Simulation summary

Task: estimate the HSE06+D3(BJ) result for orthorhombic NbMoSe4 (Pmma).
Answer: calculated bandgap energy 0.00 eV